Simulation summary

compound; space group; case; method; remark; result
Al8Mo3; C2/m; jump of one host Al atom into a neighboring Al vacancy, 2.71 Å jump with fractional vector 0.26, 0, -0.08, from the 4i Al site whose nearest neighbor is Al at 2.68 Å to an equivalent one, cell with β = 101°; r2SCAN + a wind-force scattering model; "this method missed its lab check; the scattering model may not suit this case; may be far off, as the crystal has few carriers; its sign is often wrong in transition metals"; electron-wind coefficient K = Z*_wind ρ for current along the jump (negative for a push along the electron flow) 4271 μΩ cm
m-hafnium(IV) oxide; -; F(i)-H(i) pair, N↑ − N↓ equivalent to 0 μB at q = 0 and 1 μB at q = -1; HISS; "one charge is never the lowest (negative U); the host also self-traps holes; such values missed their lab check"; photon energy of vertical emission on hole capture at charge -1, if radiative 5.25 eV
amorphous SiO2 of ordinary density, built by bond switching; -; one Kr atom, at one cell's bottleneck, in a ring of 10 Si and 10 O atoms, centred 2.59 Å from the nearest atom of the undisturbed glass, closest contact Kr to O 2.85 Å, at the transition state; r2SCAN+rVV10; the glass is a bond-switching model; "harmonic vibrational frequency of the guest's highest mode with the glass atoms frozen 150 cm-1; 2nd highest harmonic frequency from the guest-only partial Hessian 100 cm-1"
non-symmetric 56° GB on (-7 -3 2)_1/(-3 -1 6)_2 in the θ phase of CuAl2; -; -; PBEsol; not checked against measurements; grain-boundary energy γGB 0.45 J m⁻²
SiMe3(NMe2) adsorbed on bare Pd(111); -; coverage 0.95 per nm², intact; r2SCAN+rVV10; -; "deformation energy of the substrate 0.08 eV; adsorbate contribution to the deformation energy 0.25 eV; ΔE_int of the deformed adsorbate and slab -1.86 eV; nonlocal dispersion contribution to the adsorption energy -0.73 eV"
4H-SiC; P63mc; Sb on C's site, 4H polytype, hexagonal (h) C site, charge +1; r2SCAN + T-matrix; "not checked against measurements; the defect's scattering is probably a little low; a weak resonance can come from the cell's size"; resonance frequency for phonon scattering 4.2 THz
beta-trisilicon tetranitride; P63/m; Ta(Si) center, defect charge of +1; HSE06 (partly with r2SCAN force constants) + T-matrix; "not checked against measurements; the defect's scattering is probably a little low; a weak resonance can come from the cell's size; this method makes the pure crystal's conductivity far too high"; resonance frequency for phonon scattering 2.7 THz
near-interface N-Ga3 dangling bond for Al2SiO5 on GaN(0001); -; 1.3 Å into the GaN from its (000-1) nitrogen-face interface with Al2SiO5 (interface 2); r2SCAN; "one site in one model; the same calculation in HSE06 failed its lab check on Si and SiC"; Fermi level position above the GaN VBM where the stable charge state changes between 0 and -1 0.82 eV
HfO2 in the polar orthorhombic (Pca2₁) phase with anion-site N (6.25%) and compensating vacancies on 3.12% of the O sites; -; Hf32O58N4 cell at its equilibrium lattice parameters; r2SCAN+rVV10; not checked against measurements; ε∞ (mean) 4.91
TiO2 anatase; -; coherently strained (112) film, biaxial ε∥ = +1%, C2/c symmetry; r2SCAN+rVV10; not checked against measurements; "O contribution to the valence band maximum 0.98; Ti character of the CBM 0.98"
Sc adatom on suspended graphene with a double vacancy in which 4 of the edge carbons are substituted by N; -; adatom at its binding site; r2SCAN+rVV10; this method missed its lab check; out-of-plane distance from the center plane of the sheet 0.84 angstrom
single Ir adatom at a B-type step on Ir(111) with 50% Ru in the edge row, at every other site; -; -; transition-state theory on RPBE with PBEsol's prefactor; "the same calculation in r2SCAN+rVV10 missed its lab check on barriers; the added element's arrangement is assumed"; "k_terrace per path for hopping (T = 25 °C) 310000 s⁻¹; k_terrace per path for hopping (T = 100 °C) 7.5e+06 s⁻¹; k_terrace per path for hopping (T = 250 °C) 2.9e+08 s⁻¹; k_terrace per path for hopping (T = 400 °C) 2.1e+09 s⁻¹"
a free-standing (-201) film of 10 cation layers cut from β (C2/m) Ga2O3; -; indexed on a 12.2 × 3.0 × 5.8 Å cell, bare; r2SCAN+rVV10; not checked against measurements; "⟨M–O⟩ bond length of 3-coordinated surface O atoms 1.89 angstrom; mean Bader charge qB of μ_3-O at the surface -1.26 e; ⟨M–O⟩ bond length of 4-coordinated surface O atoms 2.04 angstrom; mean Bader charge qB of μ_4-O at the surface -1.31 e"
CH2C* + O* -> CHC* + OH* on Ru (10-15); -; -; rev-vdW-DF2; this method missed its lab check; energy barrier measured from the isolated adsorbed reactants 1.47 eV
AbA BaB-stacked van der Waals heterostructure of monolayer MoSSe (S-Mo-Se, S side down) on monolayer MoSe2; -; bottom-up stacking notation, uppercase anions, strained into a commensurate 1×1 cell; LDA; not checked against measurements; "van der Waals gap (distance between facing atomic planes) 2.975 angstrom; electrostatic potential of the top vacuum region relative to the bottom one 590.9 mV; interlayer C-mode frequency (rigid-layer approximation) 20.9 cm-1; rigid-layer breathing mode frequency 34.5 cm-1"
Al0.25Ga0.75N(0001)–Al2O3 interface structure; -; "O vacancy (charge 0; 2.9 Å into the amorphous Al2O3 from the interface at the N face (000-1) of Al0.25Ga0.75N; nearest its centre are Al at 1.5 Å, Al at 1.5 Å and Al at 2.2 Å) in a stack"; PBEsol on HSE06 geometries; "atoms' shifts narrowly missed their lab check; one small model of the interface; the glass has partly ordered"; "initial-state shift in the 1s binding energy of one oxygen atom caused by the defect centered 3.5 Å away 0.01 eV; initial-state shift in the 2p binding energy of one aluminum atom caused by the defect centered 3.5 Å away -0.22 eV; initial-state contribution to the defect-induced Al 2p binding-energy shift ΔEB of an individual atom 3.6 Å from the defect center (algebraically lower of 2 distinct shifts at that distance) -0.03 eV; defect-induced Al 2p XPS binding energy shift in the initial-state approximation for the one atom of the higher-valued of 2 types located 3.6 Å from the center of the defect 0.15 eV"
a 2-atom Sb cluster on Si(111), with one H on each top Si atom; -; lowest form found, unreacted with the surface; r2SCAN+rVV10; "this method missed its lab check; rests on an intact structure that is metastable against reacting with the surface"; "energy gain per atom on clustering of isolated adatoms (positive if clustering is favourable) 1.37 eV; energy required to detach a single atom from the cluster onto the bare surface as an isolated adatom 2.74 eV; Eb/n relative to isolated gas-phase atoms (positive = bound) 1.52 eV"
shorted capacitor of polar (Pca21) Hf0.5Zr0.5O2 (001) on W(110) and under Mo(110); -; 8 cation planes thick, ordered alloy, bcc W and bcc Mo strained to fit the film, abrupt single-domain model, polarization counted from cubic fluorite, at the top electrode; LDA on r2SCAN+rVV10 geometries; "the same calculation in r2SCAN+rVV10 missed its lab check; sensitive to the k-mesh; includes any change in the interface's bonding"; Φn(P away from electrode) − Φn(P toward electrode) 0.22 eV
conversion of H2O* and O* into 2 OH* on RhAl(110) terminated by both aluminum and rhodium; -; -; rev-vdW-DF2; -; "r(O···H) of the scissile bond in the transition structure 1.19 angstrom; H···O distance in the TS geometry (bond making) 1.27 angstrom; magnitude of the imaginary vibrational wavenumber at the saddle point, slab kept rigid 722 cm-1; net charge on the adsorbate at the saddle point (Bader partitioning) -1.44 e; ZPE difference between transition state and initial state -0.10 eV"
the second intermediate in the aqueous cleavage of the Si-Si bond of SiH2(OH)-SiH2OH (a cluster model of silicon) by F⁻; -; "3 further explicit waters, etchant at 1 mol/L, associative path; at this point: with the bond broken and a new group on the center"; B3LYP-D4/C-PCM; -; "internuclear distance of the scissile Si–Si bond to the leaving group 4.189 angstrom; interatomic distance between Si and F in the new bond 1.641 angstrom; ∠(new bond, bond to LG) 107 degrees"
amorphous indium gallium zinc oxide with an atomic ratio of In:Ga:Zn = 2:2:1; -; "O atom (bonded to 1 In, 2 Ga and 1 Zn; 2.91 Å from the defect) at interstitial H (charge -1; as a hydroxyl; nearest metals Ga at 2.4 Å, Zn at 2.6 Å, Zn at 2.6 Å, In at 2.8 Å and Ga at 2.9 Å)"; LAK on r2SCAN geometries; "such values missed their lab check; a learned potential made the glass; it may ionize in a larger cell; metals trap two of the electrons, and in HSE06 such forms are almost never as stable as charge +1"; ¹⁷O C_Q 2.63 MHz
clean In0.5Ga0.5As(110) surface; -; "reaction PH3(g) → PH2* + H* (dissociative adsorption; PH2 goes to the Ga atom and H to the As atom) at two bonded surface atoms (bare Ga and bare As), periodic surface cell, 1.46 nm²"; r2SCAN+rVV10; one random arrangement of the alloy; "transition-state Bader charge of the reacting As atom -0.64 e; transition-state Bader charge of the reacting Ga atom 0.74 e; transition-state Bader charge of the reacting P atom 0.80 e; transition-state Bader charge of the reacting H atom 0.02 e"
initially unpassivated aluminum (111) surface with nitrogen adsorbed to an areal density of 10.9 atoms/nm²; -; removal of one surface atom as Al(g), 0.83 nm^2 surface supercell; RPBE//r2SCAN+rVV10; "not checked against measurements; a rebuilt layer, which a real surface needn't reach; an upper bound"; ΔE_removal at the most favorable site found, with any ligands drawn from the surface 4.10 eV
amorphous GaZnO_x (Ga/Zn = 2/1); -; "Ga atom (bonded to 4 O; to 5 O without the defect; 3.67 Å from the defect) at interstitial H (charge +1; as a hydroxyl; nearest metals Ga at 2.4 Å, Ga at 2.5 Å, Zn at 2.8 Å, Zn at 2.9 Å and Zn at 3.3 Å)"; HSE06 on r2SCAN geometries; "such values missed their lab check; a learned potential made the glass; includes a lasting rearrangement of the glass"; ⁷¹Ga quadrupolar coupling constant C_Q 14.7 MHz